Simulation summary

With PBEsol+D3(BJ), we obtain for BaO (barium oxide) in P63/m an E − E_rocksalt of 303.3 meV/atom.

Calculations on B2 magnesium oxide with DFT (r2SCAN) yield an E − E_rocksalt of 810.5 meV/atom.

With DFT (PBEsol), we obtain for zincblende strontium oxide an E − E_rocksalt of 183.1 meV/atom.